formula; symmetry; system; theory; remark; formation energy [eV]
Ta2NbMoS8; No. 25; neutral vacant S site (next to 1 Nb and 2 Ta), supercell size: 24 atoms, reference: pure elements; HSE06+D3(BJ); doubtful: it includes the strain energy of another functional's geometry; 2.99
La2Cu3Ga4Ge; P-4m2; neutral Ge-on-Cu antisite (4-fold site), 40-atom cell, from the pure elements; DFT-PBEsol; -; -0.28
Ba3Au2In7; No. 12; neutral vacant Ba site (16-fold site), supercell size: 36 atoms, reference: pure elements; PET-MAD-S 1.6 (machine-learned potential); -; 2.18
BeZnSe2; No. 8; neutral Se self-interstitial, supercell size: 32 atoms, reference: pure elements; DFT-HSE06; doubtful: it includes the strain energy of another functional's geometry; 2.59
Cs2CoS2F; P-3m1; neutral S vacancy, 24-atom cell, from the pure elements; DFT-PBEsol; doubtful; 2.16
NbSnS2Se2; No. 164; neutral S self-interstitial, supercell size: 24 atoms, reference: pure elements; SevenNet-0 (machine-learned potential); doubtful: it includes the strain energy of another functional's geometry; 0.98
ordered GaAs0.875Sb0.125; No. 6; neutral As on the Ga site (site 4 of 8), supercell size: 32 atoms, reference: pure elements; DFT-r2SCAN; -; 2.23
LiSrBi; Pnma; neutral Bi vacancy, 24-atom cell, from the pure elements; DFT-HSE06; doubtful: it includes the strain energy of another functional's geometry; 4.00
ZrRhNiIn; No. 216; neutral vacant Rh site, supercell size: 32 atoms, reference: pure elements; SevenNet-0 (machine-learned potential); -; 1.32
SrSnS2; No. 31; neutral vacant S site (next to 5 Sn and 1 Sr), supercell size: 32 atoms, reference: pure elements; DFT-HSE06; -; 2.61
NbNiSi; Imma; neutral Ni vacancy, 36-atom cell, from the pure elements; DFT-r2SCAN; -; 2.25
Mo3ReS6Se2; Pmm2; neutral Mo vacancy (next to 2 S and 4 Se), 24-atom cell, from the pure elements; rev-vdW-DF2; -; 5.23
LaPdMnGe2; No. 119; neutral Pd on the Ge site, supercell size: 25 atoms, reference: pure elements; DFT-PBEsol; -; 0.90
IrNi3Ge2; No. 26; neutral vacant Ni site (4-fold site), supercell size: 24 atoms, reference: pure elements; DFT-HSE06; doubtful: it includes the strain energy of another functional's geometry; 0.81
Ga6Al2N5As3; P1; neutral H interstitial, 32-atom cell, from the pure elements; r²SCAN-L; doubtful: it includes the strain energy of another functional's geometry; 0.59
Ni3Cu; No. 139; neutral B at an interstitial site, 32-site supercell, μ_Ni at the Ni-rich limit; DFT-r2SCAN; -; -0.16